formula & space group & case & functional & mean distance to the nearest neighbour [Å] & distance between the film's outermost nuclei [Å] & shortest distance between two atoms [Å] \\
\hline
HfTi$_{2}$N$_{3}$ (10$\bar{1}$0) surface & P$\bar{3}$m1, no. 164 & 10.7 Å film & DFT (PBE) & 2.060 & 9.484 & 1.961 \\